Computed values

LDA (VWN) predicts that hexagonal GdSH (P-6m2, #187) has a mean electron mass of 0.73 m_e.
GGA-PBEsol predicts that cubic NiLuLiSi (F-43m, #216) has a mean electron mass of 0.67 m_e.
rev-vdW-DF2 predicts that skippenite (Bi2Se2Te) has a mean electron mass of 0.12 m_e.
DFT-LDA predicts that hexagonal CHF3 (P63, #173) (3 GPa) (remark: doubtful) has a mean electron mass of 4.14 m_e.
GGA-PBEsol predicts that trigonal Al4In2As5Sb (P3m1, #156) has a mean electron mass of 0.05 m_e.
GGA-PBEsol gives tetragonal K3CsS2 (P-4m2, #115) a mean electron mass of 0.35 m_e.
r²SCAN gives pseudowollastonite-type strontium metasilicate (ε_biax = -1% in the (010) plane) a mean electron mass of 0.47 m_e.
SG4 gives monoclinic Mg3BaGe8O20 (Pm, #6) a mean electron mass of 0.30 m_e.
r2SCAN+D3(BJ) predicts that triclinic GaIn3TeSe2S (P1, #1) has a mean electron mass of 0.18 m_e.
HSE06+D3 predicts that monoclinic C2H6Hg2O6Se2 (C2/c, #15) (6 GPa) has a mean electron mass of 0.47 m_e.
GGA-PBEsol gives tetragonal NbTl2O3F (I4mm, #107) (-1.5% [100] uniaxial strain, lateral dimensions fixed) (remark: doubtful) a mean electron mass of 0.44 m_e.
r²SCAN predicts that tetragonal Y2SeO6 (I-42m, #121) has a mean electron mass of 0.73 m_e.
HSE06+D3 predicts that triclinic CH3N3O2S (P-1, #2) (+2% [001] uniaxial strain) has a mean electron mass of 5.50 m_e.
OFR2 predicts that scheelite-type yttrium orthovanadate (I41/a, #88) (remark: doubtful) has a mean electron mass of 3.05 m_e.
MS0 predicts that Li3AcAs2 (P-3m1) has a mean electron mass of 0.31 m_e.
GGA-PBEsol predicts that Rb2SeCl4Br2 (I4/mmm) (on the lattice of Rb2SCl4Br2) has a mean electron mass of 0.41 m_e.
r²SCAN predicts that orthorhombic VBa3N3 (Cmcm, #63) (remark: doubtful: the gap is so narrow that the bands may be inverted) has a mean electron mass of 0.33 m_e.
GLLB-SC gives orthorhombic CdCaBaP2 (Cmc21, #36) a mean electron mass of 0.38 m_e.
HSE06+D3 gives thiourea (CH4N2S) phase VI (3 GPa) a mean electron mass of 1.64 m_e.
DFT-LDA gives C9H6CrO3 (P21/m) (at 3 GPa) a mean electron mass of 2.34 m_e.
AM05 gives SnO2 (I4/m) a mean electron mass of 0.30 m_e. Experiment gives SnO2 (rutile, P42/mnm) an electron mass of 0.24 m_e.
HSE predicts that tetragonal ZnCd2MgTe4 (P-42m, #111) has a mean electron mass of 0.13 m_e.
r2SCAN+D3(BJ) gives Lu2CCl2 (R-3m) (at 2 GPa) (remark: doubtful) a mean electron mass of 0.49 m_e.
DFT-LDA gives orthorhombic CO2 (carbon dioxide) (Pbcn, #60) (remark: doubtful: the pseudopotential, basis or grid may have caused an error) a mean electron mass of 2.67 m_e.
rev-vdW-DF2 gives orthorhombic AgC6F5 (pentafluorophenylsilver) (Cmcm, #63) (strained +2.25% in shear between [001] and [100]) a mean electron mass of 1.44 m_e.
HSE predicts that scheelite-type calcium molybdate (I41/a, #88) has a mean electron mass of 2.36 m_e.
TASK predicts that rhombohedral Al3InBN5 (R3m, #160) has a mean electron mass of 0.41 m_e.
DFT-LDA gives monoclinic Ta2GaInO8 (Cm, #8) a mean electron mass of 0.78 m_e.
mBJ gives CuAl3In2Se8 (P-4) a mean electron mass of 0.25 m_e.
GGA-PBEsol gives monoclinic SrSO3 (strontium sulfite) (P21/m, #11) a mean electron mass of 0.99 m_e.
rSCAN predicts that monoclinic Ge6SnSi3C6 (Pm, #6) (ε_biax = -1% in the (001) plane) has a mean electron mass of 0.32 m_e.
HSE06+D3 gives Ga2O2ClBr (Pmm2) a mean electron mass of 0.33 m_e.